First-principles data

orthorhombic IrCs2OCl5 (Cmcm), neutral V_Ir, supercell of 36 atoms / DFT (PBEsol) / total spin magnetic moment of the cell 5 μ_B / largest single-site spin moment (m_max) 0.752 μ_B
rhombohedral In4BiCuSe8 (R3m), neutral V_In (4-fold site), supercell of 28 atoms / optB86b-vdW (remark: doubtful: the moment doesn't fit the electron count, so bands are partly filled on this k-mesh) / total spin magnetic moment of the cell 0.714 μ_B / largest single-site spin moment (m_max) 0.089 μ_B
L21 Co2MnSi, Zr_Co, 1 out of 16 / r2SCAN meta-GGA / total spin magnetic moment of the cell 41 μ_B / largest single-site spin moment (m_max) 3.284 μ_B
MgC2 (P42/mnm), Re substituting for Mg, 1 in 16 / mBEEF / total spin magnetic moment of the cell 0.999 μ_B / largest single-site spin moment (m_max) 0.764 μ_B
tetragonal AuKH3 (I4/mmm), Sr_K, 1 out of 8 / PBEsol+D3(BJ) (remark: doubtful) / total spin magnetic moment of the cell 0.000 μ_B / largest single-site spin moment (m_max) 0.000 μ_B
triclinic Bi2CsBr7 (P-1), neutral Br_i, supercell of 40 atoms / r2SCAN meta-GGA / total spin magnetic moment of the cell 1 μ_B / largest single-site spin moment (m_max) 0.479 μ_B
ZrS2, substitutional vanadium impurity at the Zr site in a sheet, dopant: V, 6.25% / HLE16 / total spin magnetic moment of the cell 1 μ_B / largest single-site spin moment (m_max) 1.798 μ_B
monoclinic AlSBr (C2/m), Mg_Al, 1 out of 12 / r²SCAN+D3(BJ) / total spin magnetic moment of the cell 1 μ_B / largest single-site spin moment (m_max) 0.480 μ_B
orthorhombic Ti2Mg2CaO7 (Imm2), neutral V_Ti, supercell of 24 atoms / r²SCAN+rVV10 / total spin magnetic moment of the cell 4 μ_B / largest single-site spin moment (m_max) 0.903 μ_B
betaII-MnLi2SiO4, Fe_Mn, 1 out of 4 / DFT (PBEsol) / total spin magnetic moment of the cell 19 μ_B / largest single-site spin moment (m_max) 4.085 μ_B
In4P3Sb (P1), neutral In vacancy (site 1 of 4), 32-atom cell / DFT (PBEsol) (remark: doubtful: the moment doesn't fit the electron count, so bands are partly filled on this k-mesh) / total spin magnetic moment of the cell 0.780 μ_B / largest single-site spin moment (m_max) 0.112 μ_B
trigonal GaIn5P5As (P3m1), C_P (site 4 of 5), 1 out of 20 / DFT (PBEsol) (remark: doubtful) / total spin magnetic moment of the cell 0.438 μ_B / largest single-site spin moment (m_max) 0.042 μ_B
monoclinic V2O5 (C2/m), Cl_O (3-fold site), 1 out of 20 / r2SCAN meta-GGA / total spin magnetic moment of the cell 1 μ_B / largest single-site spin moment (m_max) 0.472 μ_B
GaAl5As3Sb3 (Pm), neutral As vacancy (site 2 of 3), 24-atom cell / DFT (PBEsol) (remark: doubtful: the moment doesn't fit the electron count, so bands are partly filled on this k-mesh) / total spin magnetic moment of the cell 0.861 μ_B / largest single-site spin moment (m_max) 0.085 μ_B
rhombohedral Ti2GaCuO6 (R3), Co_Cu, 1 out of 4 / r2SCAN meta-GGA / total spin magnetic moment of the cell 2 μ_B / largest single-site spin moment (m_max) 2.198 μ_B
HCoOCl (P63mc), Fe substituting for Co, 12.5% Fe / r²SCAN+rVV10 / total spin magnetic moment of the cell 25 μ_B / largest single-site spin moment (m_max) 3.620 μ_B